First-principles data

Crystal; Symmetry; Functional; Result
CdSb2O4; C2/m; r2SCAN+D4; "minimum eigenvalue of the hole effective-mass tensor 0.61 m_0; mh* along the heaviest direction 21.83 m_0; DOS effective mass md* for holes 1.86 m_0; splitting between the top two valence bands at the VBM 0.16 eV; minimum VB1–VB2 splitting over states near the VBM 0.11 eV; magnitude of the exchange splitting of the valence band edge 0.00 eV"
PbAsO3Br; R-3, rhombohedral; a calculation of effective masses (r2SCAN on HSE06+D3's structure, without spin-orbit coupling); "minimum eigenvalue of the hole effective-mass tensor 1.28 m_0; mh* along the heaviest direction 1.57 m_0; splitting between the top two valence bands at the VBM 0.58 eV; smallest vertical gap to the next band up among states near the conduction band edge 1.23 eV; minimum VB1–VB2 splitting over states near the VBM 0.26 eV"
NaTaTe2 (sodium tantalum telluride); P6_3/mmc, hexagonal; r2SCAN+rVV10; "minimum eigenvalue of the hole effective-mass tensor 0.51 m_0; mh* along the heaviest direction 0.89 m_0; DOS effective mass md* for holes 1.41 m_0; splitting between the top two valence bands at the VBM 0.90 eV; minimum VB1–VB2 splitting over states near the VBM 0.00 eV; magnitude of the exchange splitting of the valence band edge 0.00 eV"